Simulation summary

crystal & functional & closest I(ads)–Si(surf) contact [angstrom] & closest I(ads)–Ti(surf) contact [angstrom] & largest Br-Si bond length inside the adsorbate [angstrom] & d(Si–I) in the adsorbate [angstrom] \\
\hline
SiBr₃I on the Si-terminated (021) facet of TiSi₂ in the C49 structure (axis convention a < c < b) & rev-vdW-DF2 & 2.88 & 2.95 & 2.26 & 2.68 \\